Simulation summary

| crystal | symmetry | system | method | remark | substitution energy [eV] |
|---|---|---|---|---|---|
| Co3IrSi4 | R3 | Ga substituting for Si (next to 6 Co, 1 Ir and 6 Si), 1 in 16 | PBE | - | 0.48 |
| PdAu2In3 intermetallic | Cmmm, no. 65 | Ag_Pd, 1 in 6 | PET-OMAD-S (machine-learned potential) | doubtful: it relaxed to a cell whose proportions differ from the given one's by over 8% | 0.44 |
| Ti3Nb2N5 (titanium niobium nitride) | C2/m, no. 12 | O_N (site 3 of 3), 1 in 15 | PBEsol | - | -1.48 |
| δ-TiH2 | Fm-3m | W substituting for Ti, 1 in 16 | WC | doubtful: it includes the strain energy of another functional's geometry | 2.03 |
| Hf3Nb2C5 | C2/m | S substituting for C (site 3 of 3), 1 in 15 | SevenNet-l3i5 (machine-learned potential) | - | -0.45 |
| In3GaS4 (indium gallium sulfide) | P3m1, no. 156 | Hg_In (site 1 of 3), 1 in 12 | SevenNet-l3i5+D3(BJ) (machine-learned potential) | - | 1.23 |
| W3MoSe8 (tungsten molybdenum selenide) | P-6m2, no. 187 | Sb_W (site 2 of 2), 1 in 9 | SCAN | doubtful: it includes the strain energy of another functional's geometry | 4.42 |
| Mo2Se3Te | P3m1 | Br substituting for Se (site 1 of 3), under -3% of biaxial strain in the (0001) plane, 1 in 12 | vdW-DF-C09 | doubtful: it includes the strain energy of another functional's geometry | 0.71 |
| Sc2InN3 (scandium indium nitride) | P-3m1, no. 164 | Al_In, 1 in 6 | SevenNet-0+D3(BJ) (machine-learned potential) | - | -2.38 |
| Al2Ga2SiO8 | C2/m, no. 12 | Sn_Ga, 1 in 4 | r2SCAN | doubtful: it includes the strain energy of another functional's geometry | 3.85 |
| Cu2ScGaO4 (copper scandium gallium oxide) | P-3m1, no. 164 | Cd_Sc, 1 in 4 | PET-OMat-S (machine-learned potential) | - | 6.97 |
| ZrTi3Si4 (zirconium titanium silicide) | Pm, no. 6 | Mg_Ti (site 2 of 3), 1 in 12 | PBE | - | 2.26 |
| β-Ge3N4 | P63/m | S substituting for N (site 1 of 2), 1 in 16 | PET-OMat-S (machine-learned potential) | - | 1.67 |
| Mg2SnGeO6 | R3, no. 146 | In_Sn, 1 in 4 | LAK | doubtful: it includes the strain energy of another functional's geometry | 2.27 |
| InAlPSb | R3m, no. 160 | Sn_Sb, 1 in 7 | PBE | doubtful: it includes the strain energy of another functional's geometry | 0.61 |
| CaAgP (calcium silver phosphide) | P-62m, no. 189 | Cd_Ag, 1 in 9 | PBE | doubtful: it includes the strain energy of another functional's geometry | 0.93 |
| SnO2 (tin oxide) | Cmmm, no. 65 | Ga_Sn (site 2 of 2), under -2.4% of biaxial strain in the (110) plane, 1 in 8 | PBE | - | 1.32 |
| cuprostibite (Cu2Sb) | - | Co_Cu (12-fold site), under -1.5% of biaxial strain in the (001) plane, 1 in 16 | PET-OMat-S (machine-learned potential) | - | 0.03 |
| LiZn3SbO6 | R-3c, no. 167 | Pt_Li, 1 in 4 | PBEsol | - | 6.34 |
| HfTi3 intermetallic | P4/mmm, no. 123 | Mo_Hf, 1 in 8 | PBE | - | 0.19 |
| Cd3Se2Te | P3m1, no. 156 | As_Se (site 1 of 2), 1 in 18 | r2SCAN | - | 2.00 |
| InAl3AsPSb2 | Pmm2 | S substituting for As, 1 in 4 | PBE+D3 | doubtful: it includes the strain energy of another functional's geometry | 0.16 |
| Al3N2As | Cm | S substituting for As, 1 in 5 | PBE | - | -1.18 |
| LaRuSi (lanthanum ruthenium silicide) | P4/nmm, no. 129 | Cu_Ru, 1 in 8 | PBE | doubtful: it includes the strain energy of another functional's geometry | 0.95 |
| TaW2Mo2N5 | P3m1 | C substituting for N (next to 3 Mo and 3 W), 1 in 20 | r2SCAN+D3(BJ)-ATM | - | -0.28 |
| InGa2Al3N6 | P1 | Mg substituting for Ga (site 2 of 2), 1 in 4 | revPBE | doubtful: it includes the strain energy of another functional's geometry | 1.17 |
| TaSi2 (tantalum silicide) | P3112, no. 151 | Zr_Ta, 1 in 9 | PET-OMat-S (machine-learned potential) | - | -0.04 |
| Na3WN3 | Cc | Ca substituting for Na (site 4 of 6), 1 in 12 | optB88-vdW | doubtful: it includes the strain energy of another functional's geometry | -1.04 |
| chalcostibite CuSbS2 | Pnma | Sn substituting for Sb, 1 in 8 | PBE | - | -0.18 |
| GaS (gallium sulfide) | R-3m, no. 166 | As_S, under +2.4% of biaxial strain in the (0001) plane, 1 in 32 | vdW-DF-cx | doubtful: it includes the strain energy of another functional's geometry | 1.78 |
| TaNbC2 (tantalum niobium carbide) | R-3m, no. 166 | W_Nb, 1 in 7 | r2SCAN | - | 1.88 |
| MoReS2Te2 | Imm2 | W substituting for Mo, 1 in 4 | r2SCAN | - | 0.47 |